RhGeO4 (Cmmm) / r²SCAN / plasma frequency: 0.85 eV / r.m.s. Fermi speed: 1.61 ×10⁵ m/s / product of resistivity and mean free path: 117 ×10⁻¹⁶ Ω m² / ω_p,min: 0.71 eV / highest plasma frequency ω_p in any direction: 1.06 eV / figure of merit ρλ along the optimal transport axis: 84.2 ×10⁻¹⁶ Ω m²
Zn7Mg6 (R-3m, #166) / r²SCAN / plasma frequency: 6.11 eV / r.m.s. Fermi speed: 9.46 ×10⁵ m/s / product of resistivity and mean free path: 12.9 ×10⁻¹⁶ Ω m² / ω_p,min: 5.73 eV / highest plasma frequency ω_p in any direction: 6.81 eV / figure of merit ρλ along the optimal transport axis: 10.8 ×10⁻¹⁶ Ω m²
Al4AgLa (C2/m, #12) / r²SCAN / plasma frequency: 3.25 eV / r.m.s. Fermi speed: 5.02 ×10⁵ m/s / product of resistivity and mean free path: 25.6 ×10⁻¹⁶ Ω m² / ω_p,min: 2.68 eV / highest plasma frequency ω_p in any direction: 3.55 eV / figure of merit ρλ along the optimal transport axis: 22.4 ×10⁻¹⁶ Ω m²
CuRb3F7 (P4/mbm, #127) / r²SCAN / plasma frequency: 0.44 eV / r.m.s. Fermi speed: 0.44 ×10⁵ m/s / product of resistivity and mean free path: 152 ×10⁻¹⁶ Ω m² / ω_p,min: 0.13 eV / highest plasma frequency ω_p in any direction: 0.53 eV / figure of merit ρλ along the optimal transport axis: 112 ×10⁻¹⁶ Ω m²
Nb3MgSr4O12 (Im-3m, #229) / r²SCAN / plasma frequency: 2.16 eV / r.m.s. Fermi speed: 2.90 ×10⁵ m/s / product of resistivity and mean free path: 31.4 ×10⁻¹⁶ Ω m²
In3PdSc3Ge2 (P-62m, #189) / r²SCAN / plasma frequency: 2.98 eV / r.m.s. Fermi speed: 3.84 ×10⁵ m/s / product of resistivity and mean free path: 22.1 ×10⁻¹⁶ Ω m² / ω_p,min: 2.45 eV / highest plasma frequency ω_p in any direction: 3.22 eV / figure of merit ρλ along the optimal transport axis: 19.4 ×10⁻¹⁶ Ω m²
Pd3MgB (Cc, #9) / r²SCAN / plasma frequency: 4.06 eV / r.m.s. Fermi speed: 6.46 ×10⁵ m/s / product of resistivity and mean free path: 20.5 ×10⁻¹⁶ Ω m² / ω_p,min: 3.51 eV / highest plasma frequency ω_p in any direction: 4.77 eV / figure of merit ρλ along the optimal transport axis: 16.0 ×10⁻¹⁶ Ω m²
SrPtIn3 (I4mm) / r²SCAN / plasma frequency: 5.37 eV / r.m.s. Fermi speed: 8.14 ×10⁵ m/s / product of resistivity and mean free path: 14.5 ×10⁻¹⁶ Ω m² / ω_p,min: 5.15 eV / highest plasma frequency ω_p in any direction: 5.47 eV / figure of merit ρλ along the optimal transport axis: 13.3 ×10⁻¹⁶ Ω m²